PBEsol on r²SCAN geometries run on Cu (Fm-3m), slip by 1/2[1-10] on (110) (remark: not checked against measurements) finished: unstable stacking fault energy (relaxed only along the normal) = 797 mJ/m²